Computed values

Task: estimate the PBE result for Ge2 O8 Sn1 W1 (P2/m, monoclinic).
Answer: atomic volume 11.3 Å³ per atom

Q: What does RPBE give for Ga1 In3 O6 (R3, rhombohedral) (+1.5% biaxial strain in the (0001) plane, other dimensions held) (remark: doubtful)?
A: The hole conductivity effective mass (directional harmonic mean) is 1.834 m_0.

Task: estimate the LDA result for Au1 S1 Sc1 Se1 (P3m1, trigonal).
Answer: atomic volume 22.6 Å³ per atom

Q: What does LDA give for TaNbO4 (Cmmm) (at 12 GPa)?
A: The atomic volume is 11.2 Å³ per atom.